When CdCs2I2Cl2 (space group I4/mmm, #139) is calculated with r2SCAN+rVV10, the calculated direct gap E_g,dir with spin-orbit coupling included is 2.53 eV.
We ran r2SCAN shifted to the HSE06 gap on NaBS2O8 (space group P2/c) and found that its direct absorption onset at α = 1 μm⁻¹ is 9.04 eV, its calculated absorption threshold measured from the band-gap energy is 0.80 eV, its direct absorption onset at α = 10 μm⁻¹ is 9.88 eV, its linear absorption coefficient (direct transitions, 589 nm) is 0.00 per μm and its ideal PCE at 0.5 μm absorber thickness (direct transitions only) is 0.0 %.
We ran DFT (r2SCAN) on Ta6WRu3 (space group P21/m) and found that its formation enthalpy is -0.33 eV per atom.
We ran hybrid DFT (HSE06) on BiSn2Ag7Mg2 (space group Cmmm, #65) and found that its calculated band gap in the presence of spin-orbit coupling is 0.00 eV.
We ran DFT (r2SCAN) on Al6FeGe2 (space group P-62m, #189) and found that its mean atomic volume is 15.8 Å3/atom.
We ran r2SCAN+rVV10 on C12H8O10P2W2 (space group P-1) and found that its atomisation energy per atom including spin-orbit effects is 5.33 eV per atom.
We ran r2SCAN + spin-orbit coupling on C16H14 (space group P21, #4) and found that its spin splitting of the valence band is 0.00 meV and its conduction-band spin splitting Δ_c is 0.00 meV.
We ran DFT (r2SCAN) on SrLaMg2Rh (space group P4/mmm) and found that its Fermi-level density of states is 0.61 per eV per atom.